Computed values

r²SCAN gives CsIF in I4/mmm an average electron effective mass of 1.07 m_0.

r²SCAN predicts that orthorhombic ordered Cd₀.₂₅Hg₀.₅Zn₀.₂₅Te₀.₂₅S₀.₇₅ in Amm2, orthorhombic has an average electron effective mass of 0.06 m_0.

M11-L gives cubic AlBa₂AsO₆ in Fm3̄m, cubic an average electron effective mass of 0.20 m_0.

TASK predicts that Ba4SrAu2S4O4 in Immm has an average electron effective mass of 0.47 m_0.

LDA gives monoclinic Mg₃PI₃ in Pm, monoclinic an average electron effective mass of 0.22 m_0.

mTASK gives rhombohedral LiNaSe in R3̄m, rhombohedral (remark: doubtful) an average electron effective mass of 0.37 m_0.

TASK predicts that rhombohedral Ga₇N₃SbAs₃ in R3, rhombohedral has an average electron effective mass of 0.08 m_0.

r2SCAN+D3(BJ) gives Sn2HfS3Se3 in P3m1 an average electron effective mass of 0.45 m_0.

PBEsol gives trigonal BiCaAsO₆ in P312, trigonal an average electron effective mass of 0.41 m_0.

r2SCAN+rVV10 gives hexagonal CdSnSeTe in P6₃mc, hexagonal (remark: doubtful) an average electron effective mass of 0.12 m_0.

AM05 predicts that Sb2ScAlO6 in R3m has an average electron effective mass of 0.53 m_0.

vdW-DF gives cubic ZnPbRb₂F₆ in Fm3̄m, cubic an average electron effective mass of 0.68 m_0.